| Crystal | Symmetry | Case | Functional | Remark | Isotropic ⁶⁹Ga hyperfine coupling a [MHz] | Axial ⁶⁹Ga hyperfine coupling b (A∥ = a + 2b) [MHz] |
|---|---|---|---|---|---|---|
| wurtzite GaN | P6₃mc, No. 186 | Ge–vacancy complex (Ge_Ga–V_N), charge +1, spin 1/2, about C3v symmetry, nucleus: Ga with 4 N at 1.94 to 1.95 Å, 5.2 Å from the atom with the most spin | DD-PBE0 on HSE06 geometries | the isotropic part lacks core polarization | -12.7 | 0.39 |